crystal  symmetry  case  theory  remark  result
ZB GaAs  -  Ca on the Ga site  r2SCAN with HSE06 band edges  a lower state may be missing; spin-orbit coupling matters here, and is left out; a charge may not be stable; this method missed its lab check  (1+/0) charge transition level above the VBM 0.15 eV; (1+/0) charge transition level below the CBM 1.21 eV; (0/1-) charge transition level above the VBM 0.15 eV; (0/1-) charge transition level below the CBM 1.21 eV
Cr on W's site beside a vacancy of Se in free-standing monolayer 2H-WSe2  -  -  r2SCAN+rVV10 with spin–orbit coupling  such values missed their lab check  (0/1-) charge transition level above the VBM 0.56 eV; (0/1-) charge transition level below the CBM 0.85 eV; Fermi-level position of the 0/-1 charge-state transition, with the vacuum level as zero -4.53 eV; (1-/2-) charge transition level above the VBM 2.05 eV; (1-/2-) charge transition level below the CBM -0.64 eV; Fermi-level position of the -1/-2 charge-state transition, with the vacuum level as zero -3.04 eV
wurtzite BeO  -  Ga on the Be site  r2SCAN with HSE06 band edges  an unsure finite-size correction; the host's gap may be too narrow; this method missed its lab check  (1-/3-) charge transition level above the VBM 8.83 eV; (1-/3-) charge transition level below the CBM 0.73 eV
monoclinic HfO$_2$  #14  Si on the Hf site, total magnetization (μB): 0 for q = 0, 1 for q = -1, metastable minimum for q = 0  r2SCAN  this method missed its lab check  (0/1-) charge transition level above the VBM 3.85 eV; (0/1-) charge transition level below the CBM 0.73 eV